Calculated properties

Task: estimate the r²SCAN result for Ti6InPb (R-3m).
Answer: mean atomic volume 18.4 Å3/atom

In the lab, B6P (R-3m) shows a formation enthalpy of -129.7 kJ/mol (298 K, from white phosphorus; uncertainty up to 25 kcal/mol; assumed Debye temperature used, vapour equilibrium).
Task: estimate the the RPA on formation and cohesion (on PBEsol's orbitals) result for B6P (R-3m).
Answer: RPA cohesive energy 5.52 eV/atom and energy of formation from the elements within the RPA -0.33 eV/atom

Task: estimate the r²SCAN+rVV10 result for K2Hg3Te4 (Ibam).
Answer: E_f -0.56 eV/atom

Task: estimate the GGA-PBE result for Ca4LaSb4 (P6322).
Answer: magnetic moment per atom 0.00 Bohr magnetons per atom